Computed values

* gaseous GeCp(OH), name: (cyclopentadienyl)(hydroxo)germanium: binary-encounter-Bethe (BEB) theory on Hartree-Fock orbitals with an ωB97M-V threshold (remark: not checked against measurements) peak total electron-impact ionisation cross-section 16.0 Å², electron energy at which the ionization cross section peaks 72 eV